Simulation summary

r2SCAN+rVV10 gives amorphous SnO$_2$–Ga$_2$O$_3$–In$_2$O$_3$–WO$_3$ (60.3 mol% SnO$_2$, 14.1 mol% Ga$_2$O$_3$, 14.1 mol% In$_2$O$_3$, 11.5 mol% WO$_3$) (remark: a learned potential made the glass) a density of 6.498 g/cm³, a Young's modulus of 116 GPa, a mean coordination of the cations of 5.55, a mean bond length of 2.038 Å and a formation energy of -1.87 eV/atom.

r2SCAN+D3 gives amorphous Ga$_{15}$Ge$_{37}$Se$_{48}$ (at.%) (remark: a learned potential made the glass) a formation energy of -0.238 eV/atom.

r2SCAN with HSE06's shift predicts that amorphous La69Si31 oxynitride with 15% N (remark: a learned potential made the glass) has a calculated Tauc gap of 4.23 eV and a refractive index at 633 nm of 2.007.

DFT (r2SCAN) predicts that amorphous HfO$_2$–Al$_2$O$_3$–MgO (64.8 mol% HfO$_2$, 13.6 mol% Al$_2$O$_3$, 21.6 mol% MgO) (remark: a learned potential made the glass) has a static dielectric constant of 14.4.

r2SCAN+rVV10 gives amorphous GeO$_2$–Ta$_2$O$_5$ (67.5 mol% GeO$_2$, 32.5 mol% Ta$_2$O$_5$) (remark: a learned potential made the glass) a density of 5.777 g/cm³, a Young's modulus of 76.8 GPa, a mean coordination of the cations of 4.89, a mean bond length of 1.865 Å and a formation energy of -2.39 eV/atom.

r2SCAN with HSE06's shift gives amorphous C$_{58}$Si$_{42}$ (2.236 g/cm3) (remark: a learned potential made the glass; this method failed a lab check: refractive index) a refractive index at 633 nm of 2.727.

r2SCAN with HSE06's shift gives amorphous Al$_2$O$_3$–TiO$_2$–HfO$_2$ (48.1 mol% Al$_2$O$_3$, 28.1 mol% TiO$_2$, 23.7 mol% HfO$_2$) (remark: a learned potential made the glass) a calculated Tauc gap of 4.29 eV and a refractive index at 633 nm of 1.919.

r2SCAN with HSE06's shift predicts that amorphous ZnO–SnO$_2$–Ga$_2$O$_3$ (65.6 mol% ZnO, 31.8 mol% SnO$_2$, 2.6 mol% Ga$_2$O$_3$) (remark: a learned potential made the glass) has a refractive index at 633 nm of 2.078.

r2SCAN with HSE06's shift gives amorphous Al$_{0.6}$Si$_{0.27}$Ca$_{0.13}$O$_{0.64}$N$_{0.62}$ (remark: a learned potential made the glass) a calculated Tauc gap of 4.53 eV and a refractive index at 633 nm of 1.862.

DFT (r2SCAN) gives amorphous Ge$_{11}$Sb$_{11}$S$_{78}$ (at.%) (remark: a learned potential made the glass) a static dielectric constant of 7.13.

r2SCAN with HSE06's shift gives amorphous Sn42In31Ga27 oxide (remark: a learned potential made the glass) a refractive index at 633 nm of 2.054.

r2SCAN with HSE06's shift predicts that amorphous Si$_{0.95}$Al$_{0.05}$O$_{0.52}$N$_{0.97}$ (remark: a learned potential made the glass) has a calculated Tauc gap of 5.04 eV and a refractive index at 633 nm of 1.860.

DFT (r2SCAN) gives amorphous Co65B18Ni17 (remark: a learned potential made the glass) a density of 8.422 g/cm³, a mean coordination of 12.1, a mean bond length of 2.406 Å and a formation energy of 0.0444 eV/atom.

r2SCAN+rVV10 predicts that amorphous Zr$_{0.62}$Hf$_{0.38}$O$_{1.04}$N$_{0.64}$ (remark: a learned potential made the glass) has a density of 7.186 g/cm³, a Young's modulus of 154 GPa, a mean coordination of the cations of 6.08, a mean bond length of 2.147 Å and a formation energy of -2.87 eV/atom.

DFT (r2SCAN) gives amorphous Zr58Al35Te7 oxide (remark: a learned potential made the glass) a static dielectric constant of 17.9.

r2SCAN with HSE06's shift predicts that amorphous SiO$_2$–BaO–MgO (55 mol% SiO$_2$, 40 mol% BaO, 5 mol% MgO) (remark: a learned potential made the glass) has a calculated Tauc gap of 6.19 eV and a refractive index at 633 nm of 1.668.